Al2O3 glass, carbon interstitial (C_{i}), mean over sites by HSE (remark: this method missed its lab check; a learned potential made the glass; only 1 of 6 sites gave a value) => +2 → +3 charge transition level above the valence band top, atoms fixed in the relaxed structure of charge state +2 -1.38 eV, E_CBM − ε_vert(+2→+3) 6.81 eV